We ran DFT-r2SCAN on an In atom (bonded to 5 O; 3.87 Å from the defect) at interstitial H (charge -1; as H on metal; nearest metals Zn at 1.7 Å, In at 1.9 Å, Zn at 2.9 Å, In at 2.9 Å and In at 3.4 Å) in amorphous InGaZnO4 of low density (5.53 g/cm³) (remark: such values missed their lab check, which had only other elements; a learned potential made the glass; usually not the lowest form at this charge) and found that its ¹¹⁵In C_Q is 278 MHz and its η (EFG) is 0.70.